Calculated properties

FeLi2O8Ti3(01-12) surface [R3m, No. 160] by DFT-r2SCAN → surface energy 0.84 J/m2
CaLaMoNiO6 [Pc, No. 7] by r2SCAN+U → formation energy -2.65 eV/atom